PBEsol on r2SCAN geometries run on halfway point of the 1/2[1-11](110) slip path in a random bcc W0.75V0.25 alloy, no segregation (remark: not checked against measurements) finished: GSF energy = 1806 mJ/m²